Computed values

We ran PET-OMat-S (machine-learned potential) on tetragonal MnCoIn [I4mm] and found that its lowest ω_opt(Γ) (< 0 if imaginary) is 145.6 cm⁻¹. When monoclinic ScSbSe3 [P2_1/m] is calculated with vdW-DF3-opt2 (remark: doubtful: it includes the strain energy of another functional's geometry), the formation energy from the elements is -0.98 eV per atom. When orthorhombic SrTaNO2 [Pmc2_1] (under uniaxial strain of -1% in the [010] direction) is calculated with DFT (PBEsol), the onset of the high-absorption region (α ≥ 10/μm) is 2.596 eV, the reflectivity R(λ = 589 nm) is 23.96 %, the n(589 nm) is 2.873, the optical constant k at λ = 589 nm is 0.338, the n(193 nm) is 1.694 and the optical constant k at λ = 193 nm is 1.202. We ran MACE-MPA-0 (machine-learned potential) on orthorhombic BaLi2Al [Cmcm] and found that its K0 is 19 GPa. When orthorhombic ordered TiW0.5Mo0.5S4 [Imm2] is calculated with rev-vdW-DF2, the formation energy from the elements is -1.15 eV per atom. We ran r²SCAN+D3(BJ) on C2H6Hg [P21/c] (at 1 GPa) (remark: doubtful) and found that its electron band mass is 1.27 m₀. When tetragonal NbFeBC [P4/nmm] is calculated with DFT (PBEsol), the formation energy from the elements is -0.32 eV per atom. When cubic ordered Hf0.25Zr0.75CoPtIn [P-43m] is calculated with HSE06 hybrid DFT (remark: doubtful: it includes the strain energy of another functional's geometry), the formation energy from the elements is -0.88 eV per atom. When hexagonal YScCS [P6_3mc] is calculated with r2SCAN meta-GGA, the K0 is 121 GPa. When rhombohedral Fe5Co2Ni [R3m] (+3.6% (0001) biaxial strain, out-of-plane dimension fixed) is calculated with MEAM (force field), the total energy per atom referenced to zero strain is 38.89 meV per atom and the mean biaxial stress (tension positive) is 13.70 GPa. When monoclinic NaLa2TlTe4 [P2/m] is calculated with DFT (PBEsol), the hole effective mass mh* harmonically averaged over directions is 0.296 m₀. We ran r2SCAN meta-GGA on rhombohedral ordered CdS0.2Se0.2Te0.6 [R3m] (ordering with R3m symmetry, 29% of pairs unlike) and found that its configurational energy relative to the ordered R3m structure containing 14% unlike pairs is 1.272 meV per atom. We ran HSEsol on monoclinic Pt4MgGa5 [Cm] (under uniaxial strain of +1% in the [001] direction) and found that its calculated electronic band gap is 0.00 eV. We ran r²SCAN+D3(BJ) on monoclinic NbNO2F6 [C2/m] (remark: doubtful) and found that its hole effective mass mh* harmonically averaged over directions is 6.764 m₀. We ran EAM (force field) on Ta3Cu2 [I4/mmm] and found that its K0 is 127 GPa. When Ca2InGaN2 [P4mm] is calculated with DFT (PBEsol), the volume per atom is 16.7 Å^3/atom.